DFT results

[r2SCAN] CoSc2Si2 (C2/m, #12), Si-site Bi (Bi_Si) (next to 1 Co, 7 Sc and 1 Si), 25% Bi: unit-cell edge length a = 10.08 Å, lattice parameter b = 3.997 Å, unit-cell parameter c = 9.904 Å, doped-site bond distance d_avg, averaged over the 9 nearest neighbours = 2.910 Å, volume change per atom = 8.527 %
[r2SCAN] AgRhLa2Mg4 (Amm2, #38): mean density of states in a window of roughly ±0.4 eV centred on E_F = 0.568 states/eV per atom
[BEEF-vdW] L12 Co3V, vanadium-site Bi (Bi_V), 1 in 8: substitutional energy = 2.84 eV
[HSE06] LuCsTe2 (R-3m, #166): computed E_gap = 2.04 eV